* hexagonal Al3RuTa2 (space group P63/mmc, hexagonal): PBEsol+DMFT maximum long-time d-shell magnetic moment in the paramagnetic phase 0.127 μB, largest instantaneous d-shell magnetic moment 1.453 μB, mass enhancement factor 1.054
* tetragonal Al8Si (space group I4/mmm, tetragonal): r²SCAN+rVV10 formation energy 0.1 eV/atom
* tetragonal As2BaNiV (space group I-4m2, tetragonal), substitutional Co on the Ni site (Co_Ni), substitution level 1/5: PBEsol+DMFT maximum long-time d-shell magnetic moment in the paramagnetic phase 1.040 μB, largest instantaneous d-shell magnetic moment 2.143 μB
* tetragonal Pt5ScSi (space group P4/mmm, tetragonal), neutral vacant Pt site (Vac_Pt) (11-fold site), periodic cell with 28 atoms: DFT (r2SCAN) density of states N(E) averaged over approximately EF ± 0.4 eV 0.307 states/eV per atom
* triclinic B2La5N4O2 (space group P-1, triclinic), neutral vacant La site (Vac_La) (6-fold site), periodic cell with 26 atoms: DFT (r2SCAN) mean outward displacement of first-shell atoms from the defect site 0.226 angstrom, maximum host-atom displacement 0.318 angstrom
* rhombohedral ClSbSe (space group R-3m, rhombohedral), two-dimensional crystal, 1 layer thick: HSE06+D3 (remark: doubtful) CBM depth below vacuum 5.1 eV
* hexagonal PPdSr (space group P63/mmc, hexagonal), (11-20) slab, 4.1 Å thick film: DFT (PBEsol) (remark: doubtful) density of states N(E) averaged over approximately EF ± 0.2 eV 0.894 states/eV per atom
* La5Ag2Sb (space group I4/mcm), Mg substituting for Ag, 1 in 8: vdW-DF2 (remark: doubtful: it includes the strain energy of another functional's geometry) substitution energy 0.7 eV
* hexagonal CoP2W (space group P63/mmc, hexagonal), (11-20) slab, 6.5 Å thick film: DFT (r2SCAN) workfunction 5.1 eV
* Pd3S2 (space group R32), (10-11) surface, 8.7 Å film: MACE-MPA-0 (machine-learned potential) surface formation energy 0.3 J m-2
* rhombohedral Ba4La3Te8Y (space group R-3m, rhombohedral), substitutional Ca on the Ba site (Ca_Ba) (site 1 of 2), substitution level 1/8: DFT (r2SCAN) cell length a 9.343 angstrom, c 23.57 angstrom, average bond length at the dopant site (6 nearest neighbors) 3.363 angstrom, volume change per atom -1.309 %
* orthorhombic AuGaTe2 (space group Ibam, orthorhombic), two-dimensional crystal, 2-layer-thick film: TASK conduction-band effective mass 0.21 m_0
* tetragonal Cu4Ni4Pd (space group I4/mmm, tetragonal), (001) slab, 5.3 Å thick film: hybrid DFT (HSE06) workfunction 4.3 eV
* rhombohedral Co7Cu (space group R-3m, rhombohedral): DFT (r2SCAN) density of states N(E) averaged over approximately EF ± 0.4 eV 0.725 states/eV per atom, spin polarisation of the electronic states near the Fermi level -64.46 %, largest atomic spin magnetic moment 1.914 μB
* Ta2Nb3CN4 (space group P-6m2), B substituting for N (next to 3 Nb and 3 Ta), 1 in 16: DFT (r2SCAN) density of states N(E) averaged over approximately EF ± 0.4 eV 0.374 states/eV per atom
* CuInTe2 (space group I-42d), Au substituting for In, 1 in 8: DFT (r2SCAN) cell length a 6.197 angstrom, c 12.46 angstrom, average bond length at the dopant site (4 nearest neighbors) 2.727 angstrom, volume change per atom -1.400 %